Calculated properties

[DFT-LDA] Co5Pd (R32): magnetic moment = 1.42 μ_B/atom
[PET-OMat-S+D3(BJ) (machine-learned potential)] Ta3VSe10 (Amm2), external pressure of 0.5 GPa: mean atomic volume = 30.7 Å³/atom
[DFT (PBEsol)] Nb4CrC2N3 (P-6m2): crystal density = 7.911 g cm⁻³, average nearest-neighbor distance = 2.166 Å, a = 2.915 Å, cell parameter along the c axis = 13.97 Å, mean distance between the chromium site and the 6 closest atoms = 2.077 Å
[PET-OMat-S (machine-learned potential)] Co2NiSi6 (P-3m1), -0.5% biaxial strain in the (0001) plane: energy relative to the unstrained structure = 0.542 meV per atom, average in-plane stress (σxx + σyy)/2 (tensile > 0) = -1.385 GPa